Calculated properties

At the r2SCAN+U shifted to the HSE06 gap level, Ca1 F8 Na2 W1 (Pmmm, orthorhombic) shows a photon energy hν at the 1 per micron onset of direct absorption of 4.92 eV, a calculated absorption threshold measured from the band-gap energy of 1.63 eV, a photon energy hν at the 10 per micron onset of direct absorption of 6.43 eV, a direct absorption coefficient at 589 nm of 0.00 per μm and an ideal solar cell efficiency for a 0.5 μm thick absorber with direct absorption only of 0.0 %. At the r2SCAN meta-GGA level, Ca2 Ge2 In1 (P4/mbm, tetragonal) shows an ωp of 3.76 eV, a root-mean-square Fermi velocity of 5.77 ×10⁵ m/s, a ρ·λ of 22.1 ×10⁻¹⁶ Ω m², a minimum plasma frequency of 3.09 eV, a largest intraband plasma frequency of 4.06 eV and a figure of merit ρλ along the optimal transport axis of 21.0 ×10⁻¹⁶ Ω m². According to r2SCAN meta-GGA, BaLaMnN4 (P21/m) has a volume of 16.9 A^3/atom. According to r2SCAN meta-GGA, Ba1 In8 Mg4 (I4/mmm, tetragonal) has an electronic density of states at the Fermi level N(EF) of 0.38 per eV per atom. According to r2SCAN+rVV10, Be1 Li2 Si1 Te4 (I-4, tetragonal) has a single-crystal elastic constant C16 of -0.8 GPa. At the r2SCAN+rVV10 level, Br6 Fr1 I1 (C2/m, monoclinic) shows a hole effective mass mh* at 24° to the [101] axis of 0.36 m₀, a hole mass along the b-axis of 0.63 m₀ and a hole effective mass mh* at 4° to the [10−1] axis of 3.7 m₀. At the r2SCAN+U level, Ba3 C5 Ce2 F2 O15 (C2/m, monoclinic) shows a ⟨V_Bader⟩(Ba) of 23.6 Å^3, a ⟨V_Bader⟩(Ce) of 16.8 Å^3, a ⟨V_Bader⟩(C) of 3.1 Å^3, a ⟨V_Bader⟩(O) of 13.9 Å^3 and a ⟨V_Bader⟩(F) of 14.9 Å^3. At the r2SCAN meta-GGA level, Cu2 S3 Sr2 (C2/m, monoclinic) shows a band gap pressure coefficient of -83.6 meV/GPa, a calculated derivative of the band gap with respect to ln V of 2.68 eV, a calculated volume deformation potential of the minimum direct band gap of -1.26 eV and a bulk modulus (K) of 32.1 GPa. According to r2SCAN+rVV10, Ba2ZnAs2 (Ibam) has a c-axis electron effective mass of 0.32 m₀, an electron effective mass along b of 0.65 m₀ and a me* along a of 1.2 m₀. At the r2SCAN meta-GGA level, Cu1 In1 Pd1 Rh1 (F-43m, cubic) shows an imaginary part of the interband dielectric function at 0.5 eV of 14, an imaginary part of the interband dielectric function at 0.75 eV of 25, an imaginary part of the interband dielectric function at 1 eV of 31, an imaginary part of the interband dielectric function at 1.25 eV of 28, an imaginary part of the interband dielectric function at 1.5 eV of 22 and an imaginary part of the interband dielectric function at 2 eV of 18. According to r2SCAN meta-GGA, V3CS3 (P21/m) has a V 3d PDOS at EF (states/eV/V atom) of 0.47, a C 2p PDOS at EF (states/eV/C atom) of 0.021 and a S 3p PDOS at EF (states/eV/S atom) of 0.071. At the r2SCAN meta-GGA level, Pt5 Y4 Zn1 (C2/m, monoclinic) shows a Vzz(Zn) of 7.66 ×10²¹ V/m², a zinc electric field gradient (EFG) asymmetry parameter of 0.13, an absolute value of eQV_zz/h at the zinc nucleus of 22.6 MHz and a highest zero-field quadrupole resonance frequency of the Zn nuclei of 6.76 MHz. According to r2SCAN+rVV10, (NH4)2C8O4F4 (C2/m, monoclinic) has a single-crystal elastic constant C11 of 67.2 GPa, a single-crystal elastic constant C12 of 34.4 GPa, a single-crystal elastic constant C13 of 21.3 GPa, a single-crystal elastic constant C22 of 118 GPa, a single-crystal elastic constant C23 of 13.5 GPa and a single-crystal elastic constant C33 of 27.2 GPa. At the r2SCAN meta-GGA level, Cu1 Ga3 Hf2 (R-3m, rhombohedral) shows a ⟨V_Bader⟩(Hf) of 16.1 Å^3, a ⟨V_Bader⟩(Cu) of 14.6 Å^3 and a ⟨V_Bader⟩(Ga) of 16.4 Å^3. According to r2SCAN meta-GGA, P6 Pd6 Sr5 (Pmma, orthorhombic) has a ⟨V_Bader⟩(Sr) of 17.9 Å^3, a ⟨V_Bader⟩(Pd) of 21.5 Å^3 and a ⟨V_Bader⟩(P) of 21.9 Å^3. According to r2SCAN+rVV10, Au1 I2 K3 (Immm, orthorhombic) has a me* along a of 0.37 m₀, an electron effective mass along b of 23 m₀ and a c-axis electron effective mass of 30 m₀. According to r2SCAN meta-GGA, Ag1 F6 Zr1 (P-1, triclinic) has a band gap pressure coefficient of 35.2 meV/GPa, a calculated derivative of the band gap with respect to ln V of -0.35 eV, a calculated volume deformation potential of the minimum direct band gap of -0.36 eV, a log-log slope of magnetic moment versus volume of -0.05 and a bulk modulus (K) of 9.8 GPa. At the r2SCAN+rVV10 level, Na4GeSe4·14H2O (C2, monoclinic) shows a K0 of 23 GPa. At the r2SCAN meta-GGA level, Ag5 P1 Se6 (C2/m, monoclinic) shows a ⟨V_Bader⟩(Ag) of 18.7 Å^3, a ⟨V_Bader⟩(P) of 14.5 Å^3 and a ⟨V_Bader⟩(Se) of 23.4 Å^3. According to r2SCAN meta-GGA, CoNi (Pnma) (remark: metallic, and in good metals electrons carry most of the heat) has a bulk/shear modulus ratio of 2.15, a longitudinal wave velocity of 6.29 km s⁻¹, a shear wave velocity of 3.37 km s⁻¹, an average speed of sound of 3.76 km s⁻¹, a Debye temperature of 510 K and a minimum lattice thermal conductivity of 1.5 W m⁻¹ K⁻¹. At the r2SCAN+U level, CoCrO4 (cobalt chromate) (I4_1md, tetragonal) shows a number of electrons in occupied 3d states per Co atom of 7.1, a centroid of the occupied Co 3d PDOS (EF = 0) of -3.24 eV, a number of electrons in occupied 3d states per Cr atom of 3.9, a centroid of the occupied Cr 3d PDOS (EF = 0) of -3.58 eV, a number of electrons in occupied 2p states per O atom of 4.8 and a centroid of the occupied O 2p PDOS (EF = 0) of -3.86 eV. At the r2SCAN meta-GGA level, Au1 In1 Li2 (F-43m, cubic) shows a ⟨V_Bader⟩(Li) of 3.7 Å^3, a ⟨V_Bader⟩(Au) of 34.3 Å^3 and a ⟨V_Bader⟩(In) of 26.2 Å^3. At the r2SCAN+U level, Mo1 O6 Sr2 V1 (P2/m, monoclinic) shows an absolute value of eQV_zz/h at the molybdenum nucleus of 0.529 MHz and a highest zero-field quadrupole resonance frequency of the Mo nuclei of 0.147 MHz. According to r2SCAN meta-GGA, HgPuV2O8 (C2/m) has an electron effective mass along b of 14 m₀ and an effective mass mn* for electrons 2° away from the a axis of 20 m₀. According to r2SCAN meta-GGA, YMg2Pd (Cmcm) has a Vzz(Pd) of 6.96 ×10²¹ V/m², a palladium electric field gradient (EFG) asymmetry parameter of 0.90, an absolute value of eQV_zz/h at the palladium nucleus of 111 MHz and a highest zero-field quadrupole resonance frequency of the Pd nuclei of 29.8 MHz. According to r2SCAN meta-GGA, Cu8 Zn3 (C2/m, monoclinic) has an electronic density of states at the Fermi level N(EF) of 0.27 per eV per atom. At the r2SCAN+rVV10 level, Ba1 Pt1 Sr1 (C2/m, monoclinic) shows an absolute value of eQV_zz/h at the strontium nucleus of 3.60 MHz and a highest zero-field quadrupole resonance frequency of the Sr nuclei of 0.592 MHz. According to r2SCAN meta-GGA, Au1 B1 Pd3 Y1 (P6/mmm, hexagonal) has a hyperbolic spectral bandwidth Δ(ħω) of 0.00 eV and an average interband contribution to Im(ε) in the 800–2500 nm range of 35. At the r2SCAN meta-GGA level, La1 Ni2 Zn5 (Immm, orthorhombic) (remark: metallic, and in good metals electrons carry most of the heat) shows an electronic contribution to the thermal conductivity at room temperature (Wiedemann–Franz law) of 36 W m⁻¹ K⁻¹, a bulk/shear modulus ratio of 2.99, a longitudinal wave velocity of 4.09 km s⁻¹, a shear wave velocity of 1.97 km s⁻¹, an average speed of sound of 2.21 km s⁻¹, a Debye temperature of 260 K and a minimum lattice thermal conductivity of 0.70 W m⁻¹ K⁻¹. At the r2SCAN meta-GGA level, Pt1 Ru3 Y4 (Pmmm, orthorhombic) shows a volume of 19.9 A^3/atom. At the r2SCAN meta-GGA level, Ba1 In6 Pd6 (Immm, orthorhombic) shows a colour parameter L* of 82, a CIELAB a* of -2, a b* of 4 and a colour coordinate C* (CIELAB) of 5. According to r2SCAN meta-GGA, 6H-perovskite Ba3BiIr2O9 has a net magnetic moment μ of 0.00 μB per atom.